We ran HSE12s on La2GaAlSi4 (Amm2) (remark: doubtful) and found that its energy of mixing from La2GaAl5 and La2GaSi5 in the Amm2 structure is -9.420 meV/atom.